## Ti2VIr (P42/mmc), 193Ir Mössbauer spectrum
DFT (r2SCAN) results
quadrupole splitting (Ir): -0.70 mm/s
field gradient Vzz (Ir): -4.24 ×10²¹ V/m²
field gradient's asymmetry (Ir): 0.65

## YScPdAu (Amm2), 197Au Mössbauer spectrum
DFT (r2SCAN) results
quadrupole splitting (Au): 2.29 mm/s
field gradient Vzz (Au): 20.8 ×10²¹ V/m²
field gradient's asymmetry (Au): 0.48

## MoNiIr (Imm2), 193Ir Mössbauer spectrum
DFT (r2SCAN) results
quadrupole splitting (Ir): 1.58 mm/s
field gradient Vzz (Ir): 9.86 ×10²¹ V/m²
field gradient's asymmetry (Ir): 0.47

## RhCuAuZn (Pmmm), 197Au Mössbauer spectrum
DFT (r2SCAN) results
quadrupole splitting (Au): 2.24 mm/s
field gradient Vzz (Au): 20.8 ×10²¹ V/m²
field gradient's asymmetry (Au): 0.29

## IrO2F (Cc), 193Ir Mössbauer spectrum
DFT (r2SCAN) results
quadrupole splitting (Ir): 2.72 mm/s
field gradient Vzz (Ir): 15.5 ×10²¹ V/m²
field gradient's asymmetry (Ir): 0.95

## Ti2RuIr (P4/mmm), 193Ir Mössbauer spectrum
DFT (r2SCAN) results
quadrupole splitting (Ir): 1.38 mm/s
field gradient Vzz (Ir): 8.97 ×10²¹ V/m²
field gradient's asymmetry (Ir): 0.00

## Y4IrSe3 (Cmmm), 193Ir Mössbauer spectrum
DFT (r2SCAN) results
quadrupole splitting (Ir): 1.93 mm/s
field gradient Vzz (Ir): 11.2 ×10²¹ V/m²
field gradient's asymmetry (Ir): 0.87

## Y3Au2Zn (P4/mmm), 197Au Mössbauer spectrum
DFT (r2SCAN) results
quadrupole splitting (Au): -0.38 mm/s
field gradient Vzz (Au): -3.62 ×10²¹ V/m²
field gradient's asymmetry (Au): 0.00

## SrAgAu4 (F-43m), 197Au Mössbauer spectrum
DFT (r2SCAN) results
quadrupole splitting (Au): -2.88 mm/s
field gradient Vzz (Au): -27.2 ×10²¹ V/m²
field gradient's asymmetry (Au): 0.00

## IrGe (P63/mmc), 193Ir Mössbauer spectrum
DFT (r2SCAN) results
quadrupole splitting (Ir): -4.44 mm/s
field gradient Vzz (Ir): -28.8 ×10²¹ V/m²
field gradient's asymmetry (Ir): 0.00

## Ta6Mo5Au (Immm), 197Au Mössbauer spectrum
DFT (r2SCAN) results
quadrupole splitting (Au): 0.39 mm/s
field gradient Vzz (Au): 3.66 ×10²¹ V/m²
field gradient's asymmetry (Au): 0.10

## Cu4Au2Zn (I4/mmm), 197Au Mössbauer spectrum
DFT (r2SCAN) results
quadrupole splitting (Au): 1.79 mm/s
field gradient Vzz (Au): 16.4 ×10²¹ V/m²
field gradient's asymmetry (Au): 0.41

## Y2RhAu (P4/mmm), 197Au Mössbauer spectrum
DFT (r2SCAN) results
quadrupole splitting (Au): -0.07 mm/s

## Ta2AuC (P63/mmc), 197Au Mössbauer spectrum
DFT (r2SCAN) results
quadrupole splitting (Au): -4.51 mm/s
field gradient Vzz (Au): -42.6 ×10²¹ V/m²
field gradient's asymmetry (Au): 0.00

## Rb4AuOBr (I4mm), 197Au Mössbauer spectrum
r2SCAN+rVV10 results
quadrupole splitting (Au): -0.11 mm/s
field gradient Vzz (Au): -1.04 ×10²¹ V/m²
field gradient's asymmetry (Au): 0.00

## Ag8AuF6 (P-3), 197Au Mössbauer spectrum
DFT (r2SCAN) results
quadrupole splitting (Au): 0.21 mm/s
field gradient Vzz (Au): 1.98 ×10²¹ V/m²
field gradient's asymmetry (Au): 0.00